Computed values

At the r2SCAN+rVV10 level, the etch step (*N)2SiF2 + HF(g) → (*N)SiF3 + *NH (HF breaking the Si-N back bond; once the site has reacted with 1 HF) on Si3N4 (amorphous, surface NH2: 4.3 nm⁻², surface NH: 4.3 nm⁻²) (at the Si atom initially bonded to two F (1.59, 1.60 Å) and two N (1.72, 1.73 Å), 1.72 Å bond cleaved, 1.16 nm² surface cell) (remark: its edge-sharing tetrahedra may be unusually reactive; one patch of a glass that a learned potential made; one site of one small amorphous model; the surface is metastable, as it has a lower form) shows a dipole change Δμ per cell along the outward surface normal (adsorbed-product state minus starting surface) of -0.06 e Å.
According to r2SCAN+rVV10, the etch step (*Ge)(*GeH)2GeF + HF(g) + NH3(g) → (*GeH)2GeF2 + *GeH + NH3(g) (HF breaking the Ge-Ge back bond, with NH3 as the proton's relay) on Ge(110) with a single hydrogen atom chemisorbed on each first-layer germanium atom (cell area 1.36 nm²) has a dipole moment change Δμz per cell (z pointing out of the surface, after minus before the step, any volatile product removed) of -0.27 e Å.
At the r2SCAN+rVV10 level, the etch step ClF3(g) → ClF2 (on 1 In and 1 O) + F (on 2 In) (ClF3 breaking its Cl-F bond) on clean bixbyite-type In2O3(111) (cell area 1.78 nm²) shows a dipole change Δμ per cell along the outward surface normal (adsorbed-product state minus starting surface) of -0.09 e Å.
According to r2SCAN+rVV10, the reaction O-HfCl3* + O → O-HfOCl2* + Cl (ligand's substitution by a radical; following O-H* + HfCl4 → O-HfCl3* + HCl; the grafted Hf is bonded to two O and one OH of the surface) on hydroxylated monoclinic HfO2(-111) surface bearing 2.3 terminal OH and 2.3 bridging OH per nm² (cell area 1.31 nm²) has a change in slab dipole per cell along the outward normal from before to after the step, once any volatile product has left of 0.03 e Å.
According to r2SCAN+rVV10, the reaction O-In(NMe2)2* + NH3 → O-In(NH2)(NMe2)* + HNMe2 (co-reactant's ligand exchange; following O-H* + In(NMe2)3 → O-In(NMe2)2* + HNMe2; the grafted In is bonded to one O and one OH of the surface) on (101) surface of α-cristobalite SiO2 with 4.9 Q³ silanols per nm² (cell area 1.63 nm²) (remark: the saddle covers only a later part of the step; the starting surface has a lower form) has a change in the supercell dipole moment along the outward surface normal from the pre-reaction surface to the TS of 0.22 e Å.
At the r2SCAN+rVV10 level, the reaction N-H* + SiH3(NiPr2) → N-SiH3* + HNiPr2 (first ligand exchange) on NH2/H-terminated Si(100)-(2×1) (one of each per dimer, all NH2 on the same side of the dimer row) (cell area 1.18 nm²) shows a change in slab dipole per cell along the outward normal from before to after the step, once any volatile product has left of -0.03 e Å.